C2H4 leaving F3Si-CH2CH2F by CCSD(T) (PySCF, jul-cc-pV(D+d)Z) -> activation energy 1.197 eV
O/W(110) after exposure to 1.38 L of O₂ at 300 K by kinetic Monte Carlo on BEEF-vdW (VASP, hop ceiling: 3, runs: 64) -> θO 0.35 ML